First-principles data

Formula; Symmetry; Case; Method; Remark; Result
unsupported (101) nanosheet comprising 4 cationic layers of orthorhombic Pca21-HfO₂; -; polarization along c, 1 F⁻ adsorbed on the positive surface and 1 O replaced by F on the negative surface per 36 Å² cell; one-shot HSE06 on r²SCAN+rVV10 orbitals and geometries; not checked against measurements; "surface formation energy (mean of both faces, relative to the crystal and free HF and H2O at 0 K) 0.99 J/m^2; energy above the monoclinic bulk (space group P21/c), with HF and H₂O referenced to the free molecules at 0 K 636.3 meV per cation; total energy of the corresponding bulk phase relative to the bulk m-phase (P21/c) 71.9 meV per cation; reaction energy per pair of surface charges added to the bare film, consuming HF and releasing H₂O (negative = favorable) -3.628 eV; ionization energy shift with respect to the bare film (referenced to the bulk band edge, average of both faces) 1.14 eV"
freestanding (110)-oriented rutile TiO₂ (P42/mnm) film 4 cation layers thick; -; 2×1 supercell, 2 HCl adsorbed on each surface per 38 Å² cell; PBEsol on r²SCAN+rVV10 geometries; not checked against measurements; "surface formation energy (mean of both faces, relative to the crystal and free HCl at 0 K) -0.20 J/m^2; average adsorption energy E_ads per HCl molecule, referenced to the clean slab (negative if favourable) -0.870 eV"
a free-standing (001) film of 8 cation layers cut from monoclinic (P21/c) Hf0.5Zr0.5O2; -; Hf and Zr in alternate planes, with 2 × (O replaced by 2 F) on each face per 27 Å² cell; one-shot HSE06 on r²SCAN+rVV10 orbitals and geometries; not checked against measurements; "surface formation energy (mean of both faces, relative to the crystal and free HF and H2O at 0 K) -0.97 J/m^2; energy above the monoclinic bulk (space group P21/c), with HF and H₂O referenced to the free molecules at 0 K -201.8 meV per cation; total energy of the corresponding bulk phase relative to the bulk m-phase (P21/c) 0.1 meV per cation; formation energy of the F-substituted slab from the clean slab and HF with loss of H₂O, per O replaced by 2 F (negative if favourable) -2.091 eV; ionization energy shift with respect to the bare film (referenced to the bulk band edge, average of both faces) 1.76 eV"
unsupported (010) nanosheet comprising 7 cationic layers of orthorhombic Pca21-ZrO₂; -; polar axis along c, clean surfaces; HSE06 on r²SCAN+rVV10 geometries; not checked against measurements; "surface formation energy (mean of both faces) 1.77 J/m^2; energy measured from that of the bulk P21/c monoclinic structure 484.9 meV per cation; total energy of the corresponding bulk phase relative to the bulk m-phase (P21/c) 62.7 meV per cation; absolute electrostatic potential energy difference between the vacuum regions on either side of the slab 0.12 eV"
WAl₅; P6₃22, hexagonal; (101̄1) face, outer planes as cut: Al/Al/Al/Al at depths of 0.0/0.3/0.6/0.9 Å, number 1 by rising energy of 2 such terminations, which differ deeper down; r²SCAN+rVV10//rev-vdW-DF2; not checked against measurements; surface formation energy (at mid-range chemical potentials) 1.80 J/m^2
isolated Al₂O₃(100) slab of 6 cation layers built from the θ phase (C2/m); -; 11.8 × 2.9 × 5.6 Å cell setting, 2×1 lateral supercell, uptake of 3 H₂O per 33 Å² of each surface; PBEsol on r²SCAN+rVV10 geometries; the same calculation in r2SCAN+rVV10 missed its lab check; "surface formation energy (mean of both faces, relative to the crystal and free H2O at 0 K) -0.42 J/m^2; average adsorption energy E_ads per H₂O molecule, referenced to the clean slab (negative if favourable) -0.779 eV"
free-standing wz-ZnO(101̄0) (bulk space group P6_3mc, thickness of 6 cation layers); -; relaxed in-plane lattice parameters, as-cut surface areas, clean surfaces; r²SCAN+rVV10; not checked against measurements; "surface formation energy (mean of both faces) 1.28 J/m^2; energy difference ΔE relative to the bulk P63mc wurtzite polymorph 223.7 meV per cation; absolute electrostatic potential energy difference between the vacuum regions on either side of the slab 0.00 eV"
TaSi₂; P6₄22, hexagonal; (112̄0) face, outer planes as cut: TaSi2/Si2/Ta2/Si2 at depths of 0.0/1.1/1.2/1.3 Å; RPBE//rev-vdW-DF2; not checked against measurements; surface formation energy 2.06 J/m^2